First-principles data

PBE+D3(BJ) run on Bi2Sb2Se3Te3 (Cm) finished: minimum first-shell coordination distance d_min of Bi = 2.914 Å, longest Bi bond length in the first coordination shell = 3.155 Å
LDA run on Cr2AlBi (P21) finished: minimum first-shell coordination distance d_min of Bi = 2.581 Å, longest Bi bond length in the first coordination shell = 3.209 Å
r2SCAN run on BiO3Sr (P21/c) finished: minimum first-shell coordination distance d_min of Bi = 2.129 Å, longest Bi bond length in the first coordination shell = 2.332 Å
PBEsol run on BiClMnS2 (C2/m) finished: minimum first-shell coordination distance d_min of Bi = 2.634 Å, longest Bi bond length in the first coordination shell = 2.940 Å
rev-vdW-DF2 run on BiMnTe3 (C2/m) finished: minimum first-shell coordination distance d_min of Bi = 3.072 Å, longest Bi bond length in the first coordination shell = 3.106 Å
PBE run on BiNaP2Se6 (P21) finished: minimum first-shell coordination distance d_min of Bi = 2.877 Å, longest Bi bond length in the first coordination shell = 3.192 Å
PBE run on Ba2BiS6Sb (C2/m) finished: minimum first-shell coordination distance d_min of Bi = 2.773 Å, longest Bi bond length in the first coordination shell = 2.776 Å
PBEsol run on Ba2BiTaO6 (C2/m) finished: minimum first-shell coordination distance d_min of Bi = 2.339 Å, longest Bi bond length in the first coordination shell = 2.343 Å
PBE run on AsBi4BrO4 (C2/m) finished: minimum first-shell coordination distance d_min of Bi = 2.227 Å, longest Bi bond length in the first coordination shell = 2.445 Å
r2SCAN run on Bi2In2Ni3 (C2/m) finished: minimum first-shell coordination distance d_min of Bi = 2.622 Å, longest Bi bond length in the first coordination shell = 2.940 Å
PBE run on Bi3ClO4PSb (Cm) finished: minimum first-shell coordination distance d_min of Bi = 2.176 Å, longest Bi bond length in the first coordination shell = 2.368 Å
PBEsol run on BiS3Sb (C2) finished: minimum first-shell coordination distance d_min of Bi = 2.629 Å, longest Bi bond length in the first coordination shell = 2.860 Å
PBEsol run on Bi5Ga6Sb (Cm) finished: minimum first-shell coordination distance d_min of Bi = 2.728 Å, longest Bi bond length in the first coordination shell = 2.745 Å
rev-vdW-DF2 run on BiMnS3 (C2/m) finished: minimum first-shell coordination distance d_min of Bi = 2.713 Å, longest Bi bond length in the first coordination shell = 2.773 Å